r2SCAN meta-GGA run on tetragonal MgPdPt4Sb (No. 123) finished: temperature coefficient of resistivity at 300 K = 0.35 % per K, ρ(77 K) = 2.0 μΩ-cm, electrical resistivity ρ at 300 K of a 8 nm wire oriented along the most favourable of the three axes = 25 μΩ-cm, current-weighted electron mean free path at 300 K = 17 nm, Drude lifetime τ_D at T = 300 K = 21 fs, electronic contribution to the thermal conductivity at 300 K (Wiedemann–Franz law) = 72 W/m·K
r2SCAN meta-GGA run on trigonal Pt2In3 (No. 164) finished: temperature coefficient of resistivity at 300 K = 0.34 % per K, ρ(77 K) = 1.9 μΩ-cm, electrical resistivity ρ at 300 K of a 8 nm wire oriented along the most favourable of the three axes = 24 μΩ-cm, current-weighted electron mean free path at 300 K = 21 nm, Drude lifetime τ_D at T = 300 K = 18 fs, electronic contribution to the thermal conductivity at 300 K (Wiedemann–Franz law) = 80 W/m·K
r2SCAN meta-GGA run on NbNiAs (Pnma) finished: temperature coefficient of resistivity at 300 K = 0.36 % per K, ρ(77 K) = 4.8 μΩ-cm, electrical resistivity ρ at 300 K of a 8 nm wire oriented along the most favourable of the three axes = 72 μΩ-cm, current-weighted electron mean free path at 300 K = 16 nm, Drude lifetime τ_D at T = 300 K = 37 fs, electronic contribution to the thermal conductivity at 300 K (Wiedemann–Franz law) = 23 W/m·K
r2SCAN meta-GGA run on orthorhombic NdIrGe (No. 62) finished: temperature coefficient of resistivity at 300 K = 0.35 % per K, ρ(77 K) = 11 μΩ-cm, electrical resistivity ρ at 300 K of a 8 nm wire oriented along the most favourable of the three axes = 56 μΩ-cm, current-weighted electron mean free path at 300 K = 3.3 nm, Drude lifetime τ_D at T = 300 K = 6.4 fs, electronic contribution to the thermal conductivity at 300 K (Wiedemann–Franz law) = 13 W/m·K
r2SCAN meta-GGA run on tetragonal Ta3B2 (No. 127) finished: temperature coefficient of resistivity at 300 K = 0.42 % per K, ρ(77 K) = 0.98 μΩ-cm, electrical resistivity ρ at 300 K of a 8 nm wire oriented along the most favourable of the three axes = 20 μΩ-cm, current-weighted electron mean free path at 300 K = 17 nm, Drude lifetime τ_D at T = 300 K = 23 fs, electronic contribution to the thermal conductivity at 300 K (Wiedemann–Franz law) = 79 W/m·K
r2SCAN meta-GGA run on Nb3Se4 (P63/m) finished: temperature coefficient of resistivity at 300 K = 0.36 % per K, ρ(77 K) = 63 μΩ-cm, electrical resistivity ρ at 300 K of a 8 nm wire oriented along the most favourable of the three axes = 150 μΩ-cm, current-weighted electron mean free path at 300 K = 1.3 nm, Drude lifetime τ_D at T = 300 K = 4.4 fs, electronic contribution to the thermal conductivity at 300 K (Wiedemann–Franz law) = 1.9 W/m·K
r2SCAN meta-GGA run on rhombohedral Sn5Te6 (No. 166) finished: temperature coefficient of resistivity at 300 K = 0.34 % per K, ρ(77 K) = 25 μΩ-cm, electrical resistivity ρ at 300 K of a 8 nm wire oriented along the most favourable of the three axes = 130 μΩ-cm, current-weighted electron mean free path at 300 K = 3.9 nm, Drude lifetime τ_D at T = 300 K = 6.9 fs, electronic contribution to the thermal conductivity at 300 K (Wiedemann–Franz law) = 6.7 W/m·K
PBEsol+SOC run on orthorhombic HfAsS (No. 71) finished: temperature coefficient of resistivity at 300 K = 0.37 % per K, ρ(77 K) = 12 μΩ-cm, electrical resistivity ρ at 300 K of a 8 nm wire oriented along the most favourable of the three axes = 61 μΩ-cm, current-weighted electron mean free path at 300 K = 12 nm, Drude lifetime τ_D at T = 300 K = 23 fs, electronic contribution to the thermal conductivity at 300 K (Wiedemann–Franz law) = 9.0 W/m·K
r2SCAN meta-GGA run on hexagonal YNi6Si4 (No. 187) finished: temperature coefficient of resistivity at 300 K = 0.39 % per K, ρ(77 K) = 2.9 μΩ-cm, electrical resistivity ρ at 300 K of a 8 nm wire oriented along the most favourable of the three axes = 25 μΩ-cm, current-weighted electron mean free path at 300 K = 7.8 nm, Drude lifetime τ_D at T = 300 K = 16 fs, electronic contribution to the thermal conductivity at 300 K (Wiedemann–Franz law) = 30 W/m·K
r2SCAN meta-GGA run on half-Heusler MgPdSb (No. 216) finished: temperature coefficient of resistivity at 300 K = 0.35 % per K, ρ(77 K) = 1.8 μΩ-cm, electrical resistivity ρ at 300 K of a 8 nm wire oriented along the most favourable of the three axes = 23 μΩ-cm, current-weighted electron mean free path at 300 K = 12 nm, Drude lifetime τ_D at T = 300 K = 12 fs, electronic contribution to the thermal conductivity at 300 K (Wiedemann–Franz law) = 71 W/m·K
PBEsol+SOC run on Pd3Bi2S2 (I213) finished: temperature coefficient of resistivity at 300 K = 0.35 % per K, ρ(77 K) = 13 μΩ-cm, electrical resistivity ρ at 300 K of a 8 nm wire oriented along the most favourable of the three axes = 98 μΩ-cm, current-weighted electron mean free path at 300 K = 7.1 nm, Drude lifetime τ_D at T = 300 K = 11 fs, electronic contribution to the thermal conductivity at 300 K (Wiedemann–Franz law) = 12 W/m·K
r2SCAN meta-GGA run on tetragonal Tm2Cu2In (No. 127) finished: temperature coefficient of resistivity at 300 K = 0.35 % per K, ρ(77 K) = 7.8 μΩ-cm, electrical resistivity ρ at 300 K of a 8 nm wire oriented along the most favourable of the three axes = 29 μΩ-cm, current-weighted electron mean free path at 300 K = 3.8 nm, Drude lifetime τ_D at T = 300 K = 7.4 fs, electronic contribution to the thermal conductivity at 300 K (Wiedemann–Franz law) = 19 W/m·K
r2SCAN meta-GGA run on hexagonal YCuAl (No. 189) finished: temperature coefficient of resistivity at 300 K = 0.36 % per K, ρ(77 K) = 5.0 μΩ-cm, electrical resistivity ρ at 300 K of a 8 nm wire oriented along the most favourable of the three axes = 32 μΩ-cm, current-weighted electron mean free path at 300 K = 5.1 nm, Drude lifetime τ_D at T = 300 K = 9.9 fs, electronic contribution to the thermal conductivity at 300 K (Wiedemann–Franz law) = 23 W/m·K
r2SCAN meta-GGA run on orthorhombic Cu3Al (No. 59) finished: temperature coefficient of resistivity at 300 K = 0.37 % per K, ρ(77 K) = 0.62 μΩ-cm, electrical resistivity ρ at 300 K of a 8 nm wire oriented along the most favourable of the three axes = 13 μΩ-cm, current-weighted electron mean free path at 300 K = 19 nm, Drude lifetime τ_D at T = 300 K = 16 fs, electronic contribution to the thermal conductivity at 300 K (Wiedemann–Franz law) = 170 W/m·K
r2SCAN meta-GGA run on hexagonal LaAu2 (No. 191) finished: temperature coefficient of resistivity at 300 K = 0.34 % per K, ρ(77 K) = 7.5 μΩ-cm, electrical resistivity ρ at 300 K of a 8 nm wire oriented along the most favourable of the three axes = 39 μΩ-cm, current-weighted electron mean free path at 300 K = 4.5 nm, Drude lifetime τ_D at T = 300 K = 6.1 fs, electronic contribution to the thermal conductivity at 300 K (Wiedemann–Franz law) = 23 W/m·K
r2SCAN meta-GGA run on hexagonal CaNiAl9 (No. 194) finished: temperature coefficient of resistivity at 300 K = 0.38 % per K, ρ(77 K) = 2.1 μΩ-cm, electrical resistivity ρ at 300 K of a 8 nm wire oriented along the most favourable of the three axes = 29 μΩ-cm, current-weighted electron mean free path at 300 K = 11 nm, Drude lifetime τ_D at T = 300 K = 13 fs, electronic contribution to the thermal conductivity at 300 K (Wiedemann–Franz law) = 45 W/m·K
r2SCAN meta-GGA run on tetragonal Mo5As4 (No. 87) finished: temperature coefficient of resistivity at 300 K = 0.37 % per K, ρ(77 K) = 6.1 μΩ-cm, electrical resistivity ρ at 300 K of a 8 nm wire oriented along the most favourable of the three axes = 31 μΩ-cm, current-weighted electron mean free path at 300 K = 4.6 nm, Drude lifetime τ_D at T = 300 K = 9.4 fs, electronic contribution to the thermal conductivity at 300 K (Wiedemann–Franz law) = 16 W/m·K
PBEsol+SOC run on tetragonal CaPt3P (No. 129) finished: temperature coefficient of resistivity at 300 K = 0.35 % per K, ρ(77 K) = 14 μΩ-cm, electrical resistivity ρ at 300 K of a 8 nm wire oriented along the most favourable of the three axes = 65 μΩ-cm, current-weighted electron mean free path at 300 K = 3.5 nm, Drude lifetime τ_D at T = 300 K = 6.0 fs, electronic contribution to the thermal conductivity at 300 K (Wiedemann–Franz law) = 11 W/m·K
r2SCAN meta-GGA run on HfZn2Sn (P4/mmm) finished: temperature coefficient of resistivity at 300 K = 0.35 % per K, ρ(77 K) = 2.1 μΩ-cm, electrical resistivity ρ at 300 K of a 8 nm wire oriented along the most favourable of the three axes = 31 μΩ-cm, current-weighted electron mean free path at 300 K = 13 nm, Drude lifetime τ_D at T = 300 K = 12 fs, electronic contribution to the thermal conductivity at 300 K (Wiedemann–Franz law) = 63 W/m·K
r2SCAN meta-GGA run on Zr5CSb3 (P63/mcm) finished: temperature coefficient of resistivity at 300 K = 0.38 % per K, ρ(77 K) = 24 μΩ-cm, electrical resistivity ρ at 300 K of a 8 nm wire oriented along the most favourable of the three axes = 110 μΩ-cm, current-weighted electron mean free path at 300 K = 1.9 nm, Drude lifetime τ_D at T = 300 K = 6.2 fs, electronic contribution to the thermal conductivity at 300 K (Wiedemann–Franz law) = 4.6 W/m·K
r2SCAN meta-GGA run on BaRh3Ga2 (P6/mmm) finished: temperature coefficient of resistivity at 300 K = 0.35 % per K, ρ(77 K) = 2.5 μΩ-cm, electrical resistivity ρ at 300 K of a 8 nm wire oriented along the most favourable of the three axes = 9.2 μΩ-cm, current-weighted electron mean free path at 300 K = 10 nm, Drude lifetime τ_D at T = 300 K = 14 fs, electronic contribution to the thermal conductivity at 300 K (Wiedemann–Franz law) = 57 W/m·K
r2SCAN meta-GGA run on tetragonal La3Ir2B2N3 (No. 139) finished: temperature coefficient of resistivity at 300 K = 0.42 % per K, ρ(77 K) = 4.7 μΩ-cm, electrical resistivity ρ at 300 K of a 8 nm wire oriented along the most favourable of the three axes = 58 μΩ-cm, current-weighted electron mean free path at 300 K = 7.9 nm, Drude lifetime τ_D at T = 300 K = 12 fs, electronic contribution to the thermal conductivity at 300 K (Wiedemann–Franz law) = 19 W/m·K
r2SCAN meta-GGA run on tetragonal ThRh2B2C (No. 139) finished: temperature coefficient of resistivity at 300 K = 0.41 % per K, ρ(77 K) = 1.7 μΩ-cm, electrical resistivity ρ at 300 K of a 8 nm wire oriented along the most favourable of the three axes = 28 μΩ-cm, current-weighted electron mean free path at 300 K = 15 nm, Drude lifetime τ_D at T = 300 K = 19 fs, electronic contribution to the thermal conductivity at 300 K (Wiedemann–Franz law) = 55 W/m·K
PBEsol+SOC run on Ti7TaC8 (Fm-3m) finished: temperature coefficient of resistivity at 300 K = 0.54 % per K, ρ(77 K) = 0.67 μΩ-cm, electrical resistivity ρ at 300 K of a 8 nm wire oriented along the most favourable of the three axes = 25 μΩ-cm, current-weighted electron mean free path at 300 K = 13 nm, Drude lifetime τ_D at T = 300 K = 19 fs, electronic contribution to the thermal conductivity at 300 K (Wiedemann–Franz law) = 52 W/m·K